First-principles data

Within HSE06 on r²SCAN geometries, an O atom (neighbours Zn at 1.99 Å (which has 5 O), In at 2.07 Å (5 O), In at 2.10 Å (6 O); 3.23 Å from the defect) at an O vacancy (charge +1; the missing O was bonded to 1 In and 2 Ga; nearest metals Ga at 1.7 Å, In at 2.0 Å, Ga at 2.4 Å, Zn at 2.7 Å and Ga at 3.6 Å) in non-crystalline In–Ga–Zn oxide with [In]:[Ga]:[Zn] = 1:2:1 (remark: a learned potential made the glass; this form is never the stable one in HSE06) is found to have a local s spin magnetization inside the PAW sphere of 0.003 electrons and a p-electron spin moment of the atom within its PAW sphere of 0.043 electrons. A C atom (in C2F3O2; bonded to 2 O and C) of reacted CF3COOH (split into C2F3O2 (on Si) and H (on N)) on amorphous Si3N4 (NH2: 4.3 nm⁻², NH: 4.3 nm⁻²) (0.86 nm⁻² coverage) was studied in r²SCAN+rVV10 (remark: one small patch, and a learned potential made the glass; the surface is metastable, as it has a lower form; other products may be lower), where its C-O bond length (min) equals 1.20 Å, its d_max(C–O) equals 1.31 Å, its carbon–carbon bond length equals 1.55 Å and its height h above the top non-H atom of the adsorbate-free slab equals 1.0 Å. SiH2 on the (111) surface of rhodium was studied in rev-vdW-DF2 (remark: a bond is so stretched that an adsorbate may be little more than its pieces; some starts fell apart, so it may be short-lived), where its shortest Si-Rh distance (adsorbate Si, surface Rh) equals 2.31 Å, its shortest H-Rh distance (adsorbate H, surface Rh) equals 1.63 Å and its internal Si-H bond length of the adsorbate equals 1.90 Å. Within PBEsol, the band of the bend of OH bonded to three Mg (the lower in wavenumber of 2 such; 2 modes per cell) at the reacting site after the step O-H* + HfCl4 → O-HfCl3* + HCl on hydroxylated MgO(111), with 13.1 bridging OH per nm² (0.9 nm² cell) (remark: not checked against measurements; the product may have lower forms; less sure, as it couples to atoms that were held; rough, from few k-points) is found to have an infrared intensity per cell, sum of the two in-plane polarizations of 100 km/mol. Within RPBE//rev-vdW-DF2, the reaction CH3C(C)CHC(C)C* → CH3C(C)CHCC* + C* on Ru(0001) (remark: not checked against measurements) is found to have a ΔE_rxn (species adsorbed separately) of -0.24 eV. An In atom (bonded to 5 O at 2.04 to 2.24 Å) in low-density amorphous InGaZnO4 (5.53 g/cm³) (pristine, quenched model 4) was studied in r²SCAN with semicore states (remark: such values missed their lab check, which had only other elements; a learned potential made the glass; the sign means little, as η is near 1), where its indium-115 quadrupolar coupling C_Q equals 423 MHz. Within ωB97X-D3(BJ), gaseous RhF⁻ (quartet, anion of: rhodium monofluoride) (remark: a ground state's spin is unsure) is found to have a zero-point vibrational energy of 0.024 eV and a harmonic frequency of 385 cm-1. The etch step (*C)3Si(OH) + HBr(g) → (*C)2SiBr(OH) + *CH (HBr breaking the Si-C back bond) on 4H-SiC(0001), with one OH on each top Si atom (0.98 nm² cell) was studied in r²SCAN+rVV10 (remark: on the hexagonally stacked one of this polytype's two terraces), where its slab HOMO energy vs. vacuum before the reaction step equals -5.79 eV, its lowest unoccupied level of the slab relative to the vacuum level before reaction equals -3.01 eV and its change in surface-normal dipole per cell with products adsorbed vs. the pre-reaction surface (outward positive) equals -0.07 e Å. a single gas-phase pair of neutral Cs and La atoms (energy: CM frame, scattering: classical, potential: repulsive part, state: lowest found) was studied in scalar-relativistic ωB97M-V (remark: not checked against measurements), where its diffusion cross-section Q⁽¹⁾ at E = 100 eV equals 6.91 Å², its diffusion cross-section Q⁽¹⁾ at E = 300 eV equals 4.14 Å², its diffusion cross-section Q⁽¹⁾ at E = 1000 eV equals 2.19 Å² and its diffusion cross-section Q⁽¹⁾ at E = 3000 eV equals 1.15 Å². Within LAK + Boltzmann transport, fcc Rh(100) under a thin melt-quenched Rh2O3 layer (layer of 43 atoms per nm², mean of 2 samples, 116 Å² surface cell) (remark: the same calculation in r2SCAN missed its lab check; a learned potential made the layer) is found to have a degree of diffuse electron scattering, 1 - p (0 when purely specular) of 0.879 and a thickness-normalized surface resistivity contribution, Δρ·t per surface, thick film of 5.80 μΩ cm nm. Within PBE0-D3(BJ), gaseous GeCl3(NHEt) is found to have a shortest Ge-Cl bond length (center to ligand) of 2.122 Å, a largest Ge-Cl separation between central Ge and a ligand Cl of 2.141 Å, a d(Ge-N), centre to ligand of 1.793 Å, an IAO atomic charge at the Ge centre of 1.12 e and a net Bader charge on the Ge center of 2.04 e. CH3CH(CH3)NC(CH2)NCH(CH3)CH3* → CH3CH(CH3)NCCH2* + CH3CH(CH3)N* on Si-terminated CoSi2(111) was studied in rev-vdW-DF2 (remark: this method missed its lab check), where its intrinsic activation energy of the surface step, from the adsorbed reactant equals 0.95 eV. Within r²SCAN-D4//ωB97X-D3(BJ), the gas-phase dissociation GeH(OH)3 → Ge(OH)3 + H (remark: not checked against measurements) is found to have a bond dissociation energy at 0 K of 3.33 eV. gaseous PtF6 (name: platinum hexafluoride) was studied in binary-encounter-Bethe (BEB) theory on Hartree-Fock orbitals with an ωB97M-V threshold (remark: not checked against measurements; its ionization threshold is unsure; Hartree-Fock's electronic state may differ from DFT's), where its total electron-impact ionization cross section Q_ion(200 eV) equals 8.47 Å², its total electron-impact ionization cross section Q_ion(500 eV) equals 5.85 Å² and its total electron-impact ionization cross section Q_ion(1000 eV) equals 3.80 Å². Within rev-vdW-DF2, Rh(CH2CHCH2)2(CH2CCH2)* → Rh(CH2CHCH2)2* + CH2CCH2* over the Si-terminated (011) facet of RhSi (MnP-type structure, b < a < c) (remark: this method missed its lab check) is found to have an intrinsic activation energy of the surface step, from the adsorbed reactant of 0.70 eV. Within RPBE//rev-vdW-DF2, the conversion of surface-bound IrF6 and AlH3 into surface-bound IrF5 and AlH3F on Ir(111) (remark: a bond is so stretched that an adsorbate may be little more than its pieces; the barrier may be far too high, as the path may not begin at the reactant's lowest pose) is found to have an activation barrier with respect to the separately adsorbed reactants of 0.91 eV. Within rev-vdW-DF2, an ordered monolayer of the thiol C2H6S (R-SH → RS* + ½ H2, R = ethyl) on bare W(110) surface (coverage 4.72 molecules nm⁻², 1 per surface cell) is found to have a number of adsorbate–surface bonds averaged over the molecules of 3 per molecule and an average distance from the adsorbate's S to the surface W atoms it is bonded to of 2.49 Å. An S atom (in CH3S; bonded to C, and to 2 Si of the surface) of reacted MeSH (split into CH3S (on Si) and H (on Si)) on pristine (010) facet of Pnma NiSi (smallest lattice constant b) (0.89 nm⁻² coverage) was studied in RPBE ΔSCF on r²SCAN+rVV10 geometries (remark: its lab check passed, but had no case like this; the thin slab distorts; the surface is metastable, as it has a lower form; other products may be lower), where its BE(S 2p3/2) relative to the Fermi edge with single-line experimental calibration equals 162.86 eV. A surface Al atom (bonded to 3 O, and to F of the adsorbate; 2.8 Å below the adsorbate-free surface's top heavy atom) beside reacted XeF2 (split into Xe (with no bond to the surface) and 2 × F (on Al)) on F/a-Al2O3 at 7.2 F atoms nm⁻² (0.90 nm⁻² coverage) was studied in r²SCAN+rVV10 (remark: one small patch, and a learned potential made the glass; the surface is metastable, as it has a lower form; other products may be lower), where its Al-O bond length (min) equals 1.71 Å, its d_max(Al–O) equals 1.82 Å and its bond length between surface Al and adsorbate F equals 1.76 Å. Within optB88-vdW//rev-vdW-DF2, the reaction Si2H6* → SiH3SiH2* + H* on Ru/Si-terminated CsCl-type RuSi(110) (remark: not checked against measurements; an adsorbate has partly split; a bond is so stretched that an adsorbate may be little more than its pieces) is found to have a ΔE_rxn (species adsorbed separately) of 0.10 eV. a single gas-phase pair of neutral Cl and Bi atoms (lowest electronic state found, relative to the separated-atom limit) was studied in scalar-relativistic MP2 (remark: not checked against measurements; lacks spin-orbit coupling, which matters here), where its interatomic potential at 1.6 Å equals 13.94 eV, its interatomic potential at 1.8 Å equals 3.810 eV, its interatomic potential at 2 Å equals -0.682 eV and its interatomic potential at 2.2 Å equals -2.445 eV. The reaction Mo(MeCp)(CO)2(NO) → Mo(MeCp)(CO)2(NO)* (between the inhibitors; Mo(MeCp)(CO)2(NO) = dicarbonyl(methylcyclopentadienyl)(nitrosyl)molybdenum) at a full inhibitor layer of (dimethylamino)trimethylsilane (bound by SiMe3(NMe2) → SiC5H14N* + ½ H2; 2.0 per nm²) on clean Mo(110) surface (cell footprint 1.54 nm²) was studied in r²SCAN+rVV10 (remark: not checked against measurements; the inhibitors move aside, over an unknown barrier), where its final-state energy with products adsorbed, relative to reactants at infinite separation equals -5.79 eV. Within PBEsol on rescaled r²SCAN geometries (VASP), Si replacing As at the coherent twin interface with (111) twin plane in AsGa in F-43m, No. 216 (rotation twin, q = -1) (remark: not checked against measurements; uncertain by about 0.005 eV from the potential step across the fault) is found to have a dopant segregation energy at the site closest to the fault plane, taken from the side of the polar fault with the lower dopant energy, negative values meaning segregation is favored of 0.020 eV and a dopant segregation energy at the most favorable site near the fault, taken from the side of the polar fault with the lower dopant energy, negative values meaning segregation is favored of -0.001 eV. Within B2GP-PLYP-D3(BJ)//ωB97X-D3(BJ), gaseous ZnCpMe (name: (cyclopentadienyl)(methyl)zinc) (remark: not checked against measurements) is found to have an IP_vert of 8.64 eV and an adiabatic ionization energy (rearranged cation) of 8.10 eV. Within RPBE at r²SCAN's lattice, Si on Hf's site next to interstitial H in monoclinic HfO2 in P21/c (charge -1, C1 symmetry) is found to have a bond length r(Si–H) in the defect centre of 1.402 Å. An O atom (bonded to 4 In; 2.50 Å from the defect) at an O vacancy (charge +2; the missing O was bonded to 4 In; nearest metals In at 2.1 Å, In at 2.3 Å, In at 2.7 Å, In at 2.9 Å and In at 3.2 Å) in non-crystalline In–Ga–Zn oxide with [In]:[Ga]:[Zn] = 10:1:1 was studied in HSE06 on r²SCAN geometries (remark: such values missed their lab check; a learned potential made the glass), where its ¹⁷O C_Q equals -1.61 MHz. Si(OEt)4 adsorbed on a free monolayer of MoS2 (coverage 0.72 per nm², intact) was studied in ωB97M-V//r²SCAN+rVV10 (remark: not checked against measurements), where its adsorption energy E_ads (negative = exothermic) equals -0.89 eV. gaseous Ru(OAc)⁻ (quintet, anion of: (acetato)ruthenium) was studied in ωB97X-D3(BJ), where its minimum Ru–O distance between central atom and ligand equals 2.444 Å, its maximum centre-to-ligand Ru–O distance equals 2.451 Å and its O–Ru–O valence angle equals 54 °. Within B2GP-PLYP-D3(BJ)//ωB97X-D3(BJ), the gas-phase dissociative electron attachment e⁻ + SiEt(NMe2)3 → SiEt(NMe2)2⁻ + NMe2 (remark: not checked against measurements) is found to have a thermodynamic threshold energy at 0 K of 3.25 eV. the aqueous conversion of [WO3(H2SiO4)]²⁻ (distorted trigonal bipyramidal, singlet, ligand bound by 2 O, protonated at O ×2) to [WO3(H3SiO4)(OH)]²⁻ (trigonal bipyramidal, singlet, ligand bound by 1 O, protonated at O ×3) (balanced by liquid water; ligand, in any protonation state: silicate) was studied in r²SCAN-D4/SMD//B3LYP-D4 with no outer waters (remark: not checked against measurements), where its standard Gibbs energy change (ΔG°, 25 °C) equals 1.2 kJ/mol. One H2O molecule in H12Si108 model of a-Si:H with 10% H was studied in PBE0-D3(BJ) on r²SCAN+rVV10 geometries (remark: not checked against measurements; a learned potential made the glass; for the intact gas, which may also react with the glass; in some cells the gas is partly an ion, which semilocal DFT favours, or a lower path may be missing, or what the saddle joins is unconfirmed, or one of the path's saddles is unconfirmed, so the barrier may be too low), where its permeation energy barrier ΔE_perm (top of the easiest pathway through the glass, with the free gas as zero), median value for 5 cells equals 2.55 eV and its median E_a for diffusion (highest transition state on the easiest route through the glass vs. the most stable site, n = 5 cells) equals 2.99 eV. polar orthorhombic (Pca21) HfO2 with Ga on 18.8% of the cation sites and compensating vacancies on 4.69% of the O sites (stress-free, one quasi-random Hf26Ga6O61 cell) was studied in PBEsol, where its tr(ε^S)/3 (static, relative) equals 22.6, its ε_a at fixed strain (static, long axis) equals 20.7, its ε_22^S (static) equals 24.0 and its clamped static relative permittivity along the polar axis c equals 23.0.